First-principles data

crystal	space group	case	theory	remark	b(¹⁸³W) (hyperfine tensor with A∥ = a + 2b) [MHz]
alpha-Al2O3	R-3c	interstitial W, charge +1, spin 1/2, about Ci symmetry, nucleus: W with 6 O at 2.13 to 2.15 Å and 2 Al at 2.28 Å, part of the defect and with the most spin	PBEsol on HSE06 geometries	transition-metal guests' couplings missed their lab check; the orbital term is left out, and may be large; the isotropic part lacks core polarization	24.1
4H-SiC	P63mc	W on Si's site, 4H polytype, charge +1, spin 1/2, on the quasi-cubic site of Si, about Cs symmetry, nucleus: W with 4 C at 1.98 to 2.01 Å, part of the defect and with the most spin	HSE06	transition-metal guests' couplings missed their lab check; the orbital term is left out, and may be large; the isotropic part lacks core polarization; in a test radical the isotropic part was over 25% off the all-electron value	25.0
monoclinic hafnium oxide	P21/c	interstitial W atom (W_i), charge +3, spin 1/2, about C1 symmetry, nucleus: W with 7 O at 2.03 to 2.28 Å and 1 Hf at 2.52 Å, part of the defect and with the most spin	HSE06	transition-metal guests' couplings missed their lab check; the orbital term is left out, and may be large; the isotropic part lacks core polarization; in a test radical the isotropic part was over 25% off the all-electron value	27.9